Computed values

When Sc₉Bi₃C₂N (space group P3̄m1, trigonal) is calculated with optB88-vdW (remark: doubtful: it includes the strain energy of another functional's geometry), the ΔE_mix vs. Pm3̄m Sc₃BiN and Pm3̄m Sc₃BiC is -0.489 meV atom⁻¹.